First-principles data

[PBEsol] cadmium selenate (100) surface (Pmn2₁), 13.1 Å film: surface energy σ = 0.36 J m-2
[PBEsol] Y₄N₃ (112̄0) surface (R3̄m), 6.9 Å film: surface energy σ = 1.82 J m-2
[PBEsol] Ta₄Pt (100) surface (I4/m), 3.5 Å film: surface energy σ = 2.58 J m-2
[PBEsol] MgAl₂GeO₆ (110) surface (C2/c), 12.5 Å film: surface energy σ = 1.03 J m-2
[PBEsol] AgAt (F-43m), (110) surface, 9.4 Å film: surface energy σ = 0.12 J m-2
[EAM (force field)] ZrPt₄Pd (010) surface (Cmcm), 17.8 Å film: surface energy σ = 1.76 J m-2
[r2SCAN] NaAuI3 (C2/m), (100) surface, 11.0 Å film: surface energy σ = 0.07 J m-2
[HSE06] MgZnGa (110) surface (C2/m), 11.1 Å film (remark: doubtful: it includes the strain energy of another functional's geometry): surface energy σ = 0.92 J m-2